Computed values

With r2SCAN+rVV10, we obtain for AgCuHgSiS₄ (I4̄) (temperature: 300) a phonon thermal conductivity along the c axis at 300 K from r2SCAN Boltzmann transport calculations of 0.42 W m⁻¹ K⁻¹.
With vdW-DF-cx, we obtain for CdSe (P3₂21) a D_calc of 6.62 g/cm^3 and an energy relative to the most stable decomposition products of 44 meV/atom. When CdSe (P63mc) is measured, the density is 5.66 g/cm³.
Calculations on CuAlTeSe (Cc) with a model fitted to full electron-phonon transport (PBEsol, on bands fitted to HSE06's, with spin-orbit coupling) (remark: not converged) yield a maximum p-type power factor (direction-averaged, from a model fitted to full matrix elements) of 12 μW/(cm K²).
Calculations on Sc₂Fe₃Co (R3̄m) with Meep, on r2SCAN yield a wire-grid PER at 365 nm of 29.5 dB and a WGP transmittance at 365 nm of 67 %.